Q: What does HSE06 hybrid DFT give for H substituting for O in a stack of a-HfO2 and a-SiO2 between TiN(001) electrodes, with 1.7 extra O per nm² (2.1 Å from the outermost electrode plane at interface 2 (with a-SiO2), site bonded to 1 Si and 1 Ti, 8.6×10¹³ cm⁻²) (remark: one site in one model; only its sign was checked against measurements)?
A: The change in the barrier to electrons at the gate electrode (positive when the effective work function goes up) is -0.17 eV.